Calculated properties

Calculations on SiCO<sub>4</sub> (space group #20) with DFT-r2SCAN yield an orientationally averaged effective hole mass (harmonic average) of 1.984 m₀.
With PBE+D3(BJ), we obtain for an atomically thin sheet of Sb<sub>2</sub>S<sub>3</sub> (space group #166) (2L) an orientationally averaged effective hole mass (harmonic average) of 0.818 m₀.
With DFT-PBEsol, we obtain for HfZrSiGeO<sub>8</sub> (space group #6) (remark: doubtful) an orientationally averaged effective hole mass (harmonic average) of 3.040 m₀.
With r2SCAN+D3(BJ), we obtain for a sheet of WMoS2Se2 (space group Pm) (2 layers) an orientationally averaged effective hole mass (harmonic average) of 1.149 m₀.
With rev-vdW-DF2, we obtain for a sheet of gamma-GaSe (space group R3m) (3 layers) an orientationally averaged effective hole mass (harmonic average) of 1.852 m₀.
With PW91, we obtain for La<sub>2</sub>Zr<sub>2</sub>O<sub>7</sub> (space group #227) (remark: doubtful) an orientationally averaged effective hole mass (harmonic average) of 0.813 m₀.
With DFT-PBEsol, we obtain for Ta2NbVO10 (space group Pm) an orientationally averaged effective hole mass (harmonic average) of 2.376 m₀.
Calculations on BaSrHfTiO6 (space group Pmmm) with DFT-r2SCAN (remark: doubtful) yield an orientationally averaged effective hole mass (harmonic average) of 1.262 m₀.
Calculations on Ba<sub>2</sub>HfSi<sub>2</sub>O<sub>8</sub> (space group #100) with DFT (LDA) (remark: doubtful) yield an orientationally averaged effective hole mass (harmonic average) of 3.196 m₀.
With LDA+SOC, we obtain for rhombohedral CsGeI<sub>3</sub> an orientationally averaged effective hole mass (harmonic average) of 0.170 m₀.
With DFT-r2SCAN, we obtain for an atomically thin sheet of CdCl<sub>2</sub> (space group #166) (2L) (remark: doubtful) an orientationally averaged effective hole mass (harmonic average) of 1.120 m₀.
With rev-vdW-DF2, we obtain for Ge2SSe (space group Pmc21) an orientationally averaged effective hole mass (harmonic average) of 0.442 m₀.
Calculations on Mg4Si3GeN8 (space group P1) with DFT-PBEsol yield an orientationally averaged effective hole mass (harmonic average) of 1.553 m₀ and an alloy formation enthalpy from the Pna21 parent compounds MgGeN<sub>2</sub> and MgSiN<sub>2</sub> of 3.448 meV per atom.
With DFT-PBEsol, we obtain for KLi<sub>3</sub>Nb<sub>4</sub>O<sub>12</sub> (space group #146) (remark: doubtful) an orientationally averaged effective hole mass (harmonic average) of 2.884 m₀.
With DFT-PBEsol, we obtain for ZnAlGaSe<sub>4</sub> (space group #82) an orientationally averaged effective hole mass (harmonic average) of 0.333 m₀.
With WC, we obtain for an atomically thin sheet of Si<sub>3</sub>H (space group #164) (1-layer slab) an orientationally averaged effective hole mass (harmonic average) of 0.216 m₀.
Calculations on Na<sub>2</sub>BaMgPNO<sub>8</sub> (space group #143) with DFT-PBE (remark: doubtful) yield an orientationally averaged effective hole mass (harmonic average) of 3.245 m₀.
With PBE+D3(BJ), we obtain for ordered Al₀.₅In₀.₅GaZnO₄ (space group Pm, monoclinic) (remark: doubtful) an orientationally averaged effective hole mass (harmonic average) of 1.158 m₀.
With DFT-r2SCAN, we obtain for Li<sub>6</sub>VBr<sub>7</sub>Cl (space group #107) (remark: doubtful) an orientationally averaged effective hole mass (harmonic average) of 6.292 m₀.
With DFT-PBEsol, we obtain for InSc2GaO6 (space group R3) (remark: doubtful) an orientationally averaged effective hole mass (harmonic average) of 1.767 m₀.
Calculations on Mg<sub>2</sub>TiSiO<sub>6</sub> (space group #146) with DFT-PBEsol (remark: doubtful) yield an orientationally averaged effective hole mass (harmonic average) of 2.027 m₀.
With DFT-PBEsol, we obtain for a sheet of HfPtSSe3 (space group Cm) (1 layer) an orientationally averaged effective hole mass (harmonic average) of 0.351 m₀.
With DFT-PBEsol, we obtain for Al<sub>3</sub>GaPAs<sub>2</sub>Sb (space group #8) an orientationally averaged effective hole mass (harmonic average) of 0.190 m₀, an isotropic shear modulus μ (Hill approximation) of 38.39 GPa, a modulus of elasticity (Hill average) of 97.13 GPa, a maximum phonon frequency at Γ (simulation cell) of 383.9 cm-1 and an alloy formation enthalpy from the Cm parent compounds Ga<sub>4</sub>PAs<sub>2</sub>Sb and Al<sub>4</sub>PAs<sub>2</sub>Sb of 1.830 meV per atom.
With DFT-PBE, we obtain for AgBiMo<sub>2</sub>O<sub>8</sub> (space group #82) (remark: doubtful) an orientationally averaged effective hole mass (harmonic average) of 5.481 m₀.